[r²SCAN] ThRu₂Si₂ (I4/mmm): shear elastic modulus = 97 GPa, Young's modulus of elasticity = 245 GPa
[DD-RSH-CAM with spin-orbit coupling] Y2BeAlBO7 (P21): calculated Eg^dir − Eg (DD-RSH-CAM) = 0.08 eV
[r²SCAN] Sc4GeS2 (I4/mmm), spin-orbit: if heavy: minimum over directions of the phonon-limited resistivity ρ at 300 K (r2SCAN, with SOC correction if any) = 38.99 μΩ·cm, resistivity anisotropy ρ_max/ρ_min (r2SCAN, with any spin-orbit correction) = 1.06, phonon-limited resistivity at 77 K from the Ziman formula (r2SCAN, including any spin-orbit correction) = 5.24 μΩ·cm, phonon-limited TCR at 300 K (r2SCAN, including any SOC correction) = 0.377 % per K, electron Drude lifetime τD at T = 300 K from r2SCAN, with spin–orbit correction if any = 11.6 fs, Drude plasma energy at the r2SCAN level, with any correction for the spin-orbit interaction = 3.23 eV
[r2SCAN+rVV10] La3YO (Pm-3m), (111) surface: surface energy γ = 1.1 J m-2